Compound; Space group; Case; Method; Remark; Ionization potential [eV]
indium monosulfide; -; atomically thin sheet; TM; -; 6.37
(11-20)-oriented CaHgO2 surface; R-3m, #166; 3.6 Å thin film; DFT-r2SCAN; -; 5.79
(100)-oriented TlSe-type In0.5Ga0.5Te surface; -; 8.3 Å thin film; TM; -; 5.18
Sr5SnSe6; C2/m; (010) surface, 13.1 Å film; DFT-PBEsol; -; 3.58
(001)-oriented La2WN4 surface; Fddd, #70; 16.4 Å thin film; DFT-PBEsol; -; 5.06
(11-20)-oriented YZnAsO surface; R-3m, #166; 3.9 Å thin film; DFT-HSE06; -; 5.07
MgCdSSe; Pm; (010) surface, 6.2 Å film; DFT-HSE06; -; 6.55
(100)-oriented copper(II) hexafluorozirconate surface; C2/m, #12; 8.6 Å thin film; DFT-r2SCAN; -; 7.96
(010)-oriented CuAlSeTe surface; Cc, #9; 16.3 Å thin film; BLYP; -; 4.84
SnGeSeTe; R3m; (11-20) surface, 8.4 Å film; WC; -; 4.80
(010)-oriented InTaO3 surface; C2/m, #12; 8.3 Å thin film; HISS; -; 5.00
(110)-oriented Cu2HgGeS2Se2 surface; Fmm2, #42; 14.0 Å thin film; DFT-HSE06; -; 5.20
(11-20)-oriented MgY2GeO6 surface; R-3, #148; 10.8 Å thin film; DFT-HSE06; -; 7.23
(110)-oriented half-Heusler HfPtPb surface; -; 4.5 Å thin film; r2SCAN+SOC; -; 4.05
(110)-oriented Na3BrI2 surface; I4/mmm, #139; 9.4 Å thin film; WC; -; 6.12
(10-10)-oriented MgCd2Zn3S6 surface; P31m, #157; 11.7 Å thin film; DFT-PBEsol; -; 6.18
(010)-oriented SrMgH4 surface; Cmc21, #36; 13.3 Å thin film; DFT-HSE06; -; 5.49
ZnBi2F12; -; O substituting for F (site 2 of 6) in a sheet, 8.33% O; HISS; -; 12.37
Mo2SSe2Te; Cm; sheet, 2 layers; r2SCAN+rVV10; doubtful; 5.45
(001)-oriented Ir2NiO6 surface; P42/mnm, #136; 13.9 Å thin film; HISS; doubtful; 5.85
β-arsenic tritelluride; R-3m, #166; atomically thin sheet, 1L; MS2; -; 4.89
Cu2HfS3; P21/m; (010) surface, 9.1 Å film; optB88-vdW; -; 5.30
Li2RuBr6; P-31m, #162; atomically thin sheet, 1L; HSE06+D3(BJ); doubtful: the cells may be in different spin or electronic states, so their differences needn't come from the stated change; 7.45
(100)-oriented Ga2AlP2Sb surface; Imm2, #44; 8.0 Å thin film; MVS; -; 5.77
(010)-oriented ordered In0.25Ga0.25Al0.5N surface; C2/m, #12; 7.5 Å thin film; MGGAC; -; 4.60
HfZr2S3Te3; P1, #1; atomically thin sheet, 2-layer stack; r2SCAN+D3(BJ); -; 5.14
FrScSe2; P63/mmc; (11-20) surface, 10.0 Å film; DFT-HSE06; -; 4.22
(100)-oriented AgCd2GaO4 surface; I-42m, #121; 5.1 Å thin film; DFT-PBEsol; -; 6.38
(100)-oriented Ge5Si surface; P21, #4; hydrogen-terminated film, 11.8 Å thick; HSE12; -; 5.27
(110)-oriented Ca2Ni3O8 surface; C2/m, #12; 5.0 Å thin film; BEEF-vdW; -; 5.29
ordered NiSe0.5S1.5; P-3m1, #164; atomically thin sheet, 1L; optB88-vdW; -; 5.67
Cu2HgGeSSe3; Cm; (010) surface, 12.1 Å film; DFT (LDA); -; 5.43